Computed values

gaseous Ti(iPr)(OMe)3, name: isopropyltrimethoxotitanium
functional: binary-encounter-Bethe (BEB) theory on Hartree-Fock orbitals with an ωB97M-V threshold
remark: not checked against measurements; Hartree-Fock's electronic state may differ from DFT's
peak total electron-impact ionization cross section: 24.2 Å²
electron energy at the peak of the ionization cross section: 82 eV

gaseous IrCl2Br, name: bromodichloroiridium
functional: binary-encounter-Bethe (BEB) theory on Hartree-Fock orbitals with an ωB97M-V threshold
remark: not checked against measurements; Hartree-Fock's electronic state may differ from DFT's
peak total electron-impact ionization cross section: 14.2 Å²
electron energy at the peak of the ionization cross section: 73 eV

gaseous Si(OEt)2, name: diethoxosilicon
functional: binary-encounter-Bethe (BEB) theory on Hartree-Fock orbitals with an ωB97M-V threshold
remark: not checked against measurements
peak total electron-impact ionization cross section: 16.2 Å²
electron energy at the peak of the ionization cross section: 79 eV

gaseous CH2tBu, name: neopentyl radical
functional: binary-encounter-Bethe (BEB) theory on Hartree-Fock orbitals with an ωB97M-V threshold
peak total electron-impact ionization cross section: 13.3 Å²

gaseous Al(OiPr), name: isopropoxoaluminium
functional: binary-encounter-Bethe (BEB) theory on Hartree-Fock orbitals with an ωB97M-V threshold
remark: not checked against measurements
peak total electron-impact ionization cross section: 12.4 Å²
electron energy at the peak of the ionization cross section: 71 eV

gaseous ScBr, name: scandium monobromide
functional: binary-encounter-Bethe (BEB) theory on Hartree-Fock orbitals with an ωB97M-V threshold
remark: not checked against measurements; Hartree-Fock's electronic state may differ from DFT's; a ground state's spin is unsure
peak total electron-impact ionization cross section: 9.18 Å²
electron energy at the peak of the ionization cross section: 52 eV

gaseous GeOCl2, name: dichlorooxogermanium
functional: binary-encounter-Bethe (BEB) theory on Hartree-Fock orbitals with an ωB97M-V threshold
peak total electron-impact ionization cross section: 9.80 Å²

gaseous AlCl(OH2), name: aquachloroaluminium
functional: binary-encounter-Bethe (BEB) theory on Hartree-Fock orbitals with an ωB97M-V threshold
remark: not checked against measurements
peak total electron-impact ionization cross section: 9.10 Å²
electron energy at the peak of the ionization cross section: 62 eV

gaseous S(OMe)2, name: dimethoxosulfur
functional: binary-encounter-Bethe (BEB) theory on Hartree-Fock orbitals with an ωB97M-V threshold
remark: not checked against measurements
peak total electron-impact ionization cross section: 11.6 Å²
electron energy at the peak of the ionization cross section: 82 eV

gaseous Cu(NMe2)2, name: bis(dimethylamido)copper
functional: binary-encounter-Bethe (BEB) theory on Hartree-Fock orbitals with an ωB97M-V threshold
remark: not checked against measurements; its ionization threshold is unsure; Hartree-Fock's electronic state may differ from DFT's
peak total electron-impact ionization cross section: 18.9 Å²
electron energy at the peak of the ionization cross section: 78 eV

gaseous GaMe(OH2), name: aqua(methyl)gallium
functional: binary-encounter-Bethe (BEB) theory on Hartree-Fock orbitals with an ωB97M-V threshold
remark: not checked against measurements
peak total electron-impact ionization cross section: 9.21 Å²
electron energy at the peak of the ionization cross section: 70 eV

gaseous VH2, name: vanadium dihydride
functional: binary-encounter-Bethe (BEB) theory on Hartree-Fock orbitals with an ωB97M-V threshold
remark: not checked against measurements; its ionization threshold is unsure; Hartree-Fock's electronic state may differ from DFT's
peak total electron-impact ionization cross section: 5.73 Å²
electron energy at the peak of the ionization cross section: 55 eV